Calculated properties

[HSE06 on r2SCAN+rVV10 geometries] beryllium-doped Hf0.5Zr0.5O2 in the polar Pca2_1 phase, Be on 3.12% of cation sites with compensating V_O on 1.56% of O sites, 0% biaxial strain relative to the polar phase's (001) plane, lowest-energy orientation for this phase, one Zr16Hf15BeO63 SQS cell (remark: not checked against measurements): theoretical band gap (counting any defect levels) = 5.44 eV
[HSE06 on r2SCAN+rVV10 geometries] wz-GaN with a cation-site Nd concentration of 25%, unstressed, one Ga36Nd12N48 SQS, uniform polarity inversion across the flat-layer hexagonal state (remark: 4f levels left out): theoretical band gap (at the transition state) = 1.99 eV
[r2SCAN+rVV10] wurtzite ZnO with Li on 16.7% of the cation sites and In on 16.7% of the cation sites, stress-free, one quasi-random Zn32Li8In8O48 cell (remark: the same calculation in HSE06 missed its lab check): theoretical band gap (counting any defect levels) = 0.74 eV
[r2SCAN+rVV10] Ca-Si co-doped h-BN-like Al0.75Sc0.25N (2.08% Ca, 2.08% Si of cation sites), constrained to be planar, zero pressure, one Al34Sc12SiCaN48 SQS (remark: the same calculation in HSE06 missed its lab check): theoretical band gap (counting any defect levels) = 2.29 eV
[HSE06 on r2SCAN+rVV10 geometries] (Mg, Sb) co-doped TiO2 in the α-PbO2 structure (1 Mg and 2 Sb on Ti sites per 16 f.u.), relaxed to zero stress, lowest-energy configuration sampled, SG C2 (remark: not checked against measurements; the α-PbO2-type cell's phonons weren't tested): theoretical band gap = 3.90 eV
[LDA] a parallel bilayer of GaSe-type AlSe in AbbA BccB stacking, sites lettered from the bottom, anions in capitals (remark: not checked against measurements): theoretical band gap = 1.54 eV
[r2SCAN+rVV10] 1L Ga2SSe2 (α-In2Se3 prototype, bottom→top S-Ga-Se-Ga-Se), polar form: fourfold metal down, structure: reversed, fourfold metal up, lattice of the polar form (remark: not checked against measurements): theoretical band gap = 1.64 eV
[LDA] polar o-ZrO2 co-doped on the cation sublattice with Ge (6.25%) and Sn (6.25%), zero pressure, one Zr28Ge2Sn2O64 SQS (remark: not checked against measurements): theoretical band gap (counting any defect levels) = 3.68 eV
[HSE06 on r2SCAN+rVV10 geometries] magnesium-doped Hf0.25Zr0.75O2 in the polar Pca2_1 phase, Mg on 3.12% of cation sites with compensating V_O on 1.56% of O sites, zero pressure, one Zr24Hf7MgO63 SQS (remark: not checked against measurements): theoretical band gap (counting any defect levels) = 5.16 eV
[PBEsol] perovskite SrZrO3 with 1 Si for Zr in 8 formula units, stress-free, space group R-3 (remark: not checked against measurements): theoretical band gap = 3.55 eV
[DD-PBE0 on r2SCAN+rVV10 geometries] rocksalt MgO with 1 substitutional Hf_Mg and 1 V_Mg per 16 f.u., lowest-energy configuration in the search, zero-stress geometry, symmetry I4/mmm (remark: not checked against measurements): theoretical band gap = 7.75 eV
[LDA] bilayer WSSe with the Se–Se interface (S–W–Se/Se–W–S) and AbA BcB stacking, at 1 GPa vertical pressure, sites listed from the bottom up, capitals for anions (remark: not checked against measurements): theoretical band gap = 1.36 eV
[HSE06 on r2SCAN+rVV10 geometries] 6-layer stack of BN in Ab Bc Ca Bc Ca Bc stacking, anion positions in capital letters, lowest atomic plane first (remark: not checked against measurements): theoretical band gap = 5.51 eV
[r2SCAN+rVV10] antipolar HfO2 (orthorhombic, Pbca, No. 61) with cation-site occupancies of 6.25% Al and 6.25% Gd and a compensating O-site vacancy fraction of 3.12%, zero pressure, one Hf28Al2Gd2O62 SQS (remark: not checked against measurements; 4f levels left out): theoretical band gap (counting any defect levels) = 4.61 eV
[HSE06 on r2SCAN+rVV10 geometries] P42/nmc tetragonal ZrO2 containing 6.25% magnesium and 12.5% niobium on the metal sites, zero pressure, one Zr26Nb4Mg2O64 SQS (remark: not checked against measurements): theoretical band gap (counting any defect levels) = 4.48 eV
[HSE06 on r2SCAN+rVV10 geometries] antipolar orthorhombic (Pbca) Hf0.5Zr0.5O2 with Sr on 3.12% of the cation sites, compensating vacancies on 1.56% of the O sites and uncompensated vacancies on 1.56% of the O sites, stress-free, one quasi-random Zr16Hf15SrO62 cell (remark: not checked against measurements): theoretical band gap (counting any defect levels) = 2.26 eV
[LDA] rock salt AlN with Si on 8.33% of the cation sites and C on 8.33% of the anion sites, stress-free, one quasi-random Al44Si4C4N44 cell (remark: the same calculation in HSE06 missed its lab check): theoretical band gap (counting any defect levels) = 3.20 eV
[HSE06 on r2SCAN+rVV10 geometries] polar Pca2₁ phase of Hf0.5Zr0.5O2 with 12.5 cat.% Ti, biaxially strained (-2%) (111) film, single Hf14Zr14Ti4O64 SQS, coherent polarization reversal through the tetragonal structure (remark: the tetragonal structure is distorted): theoretical band gap (at the transition state) = 4.78 eV
[PBEsol] Ca-Ti co-doped h-BN-like AlN (16.7% Ca, 16.7% Ti of cation sites), constrained to be planar, Al32Ca8Ti8N48 SQS supercell, one configuration, coherent with wurtzite (0001) at +3% biaxial strain (remark: the same calculation in HSE06 missed its lab check): theoretical band gap (counting any defect levels) = 0.43 eV
[HSE06 on r2SCAN+rVV10 geometries] layered hexagonal (held flat) Al0.67Sc0.33N with Zn on 8.33% of the cation sites and Ti on 8.33% of the cation sites, stress-free, one quasi-random Al24Sc16Ti4Zn4N48 cell (remark: this method missed its lab check): theoretical band gap (counting any defect levels) = 1.79 eV
[LDA] barium-doped HfO2, antipolar orthorhombic phase (Pbca), 6.25% of cation sites doped, 3.12% of oxygen sites vacant as compensation, -2% biaxial strain relative to the polar phase's (001) plane, lowest-energy orientation for this phase, one Hf30Ba2O62 SQS cell (remark: not checked against measurements): theoretical band gap (counting any defect levels) = 3.98 eV
[r2SCAN+rVV10] MgCl2 (top)/SnS2 (bottom) bilayer with antiparallel alignment and AbC BaC stacking, stacking sequence read from the bottom up, capital letters denote anions, lattice-matched by strain (remark: not checked against measurements): theoretical band gap = 1.93 eV
[LDA] layered hexagonal (held flat) GaN with Sr on 8.33% of the cation sites and Ge on 8.33% of the cation sites, stress-free, one quasi-random Ga40Sr4Ge4N48 cell (remark: the same calculation in HSE06 missed its lab check): theoretical band gap (counting any defect levels) = 1.16 eV
[PBEsol] single NbOCl2 sheet adopting the NbOI2 crystal structure, ε_halogen-bridged = +4%, other axis fixed, relaxed from a polar start (remark: not checked against measurements): theoretical band gap = 0.66 eV